Simulation summary

K2MnPI in Ima2 by DFT (PBE) (remark: not the ground state) => unit-cell edge length a 6.696 Å, cell parameter along the b axis 7.611 Å, unit cell dimension c 13.53 Å
Al2AsGa2P3 in R3m, #160 by DFT (PBE) => unit-cell edge length a 3.934 Å, unit cell dimension c 38.54 Å, volumetric mass density 3.483 g/cc, average nearest-neighbor distance 2.393 Å, minimum interatomic distance 2.380 Å
Co2PtCu2Al5 in P4mm, neutral Al vacancy (site 1 of 5), 40-atom cell, from the pure elements by DFT (PBEsol) => formation energy E_f 2.18 eV
AsGaIn2P2 in Cc, #9 by DFT (PBEsol) => average volume per atom 24.3 Å3/atom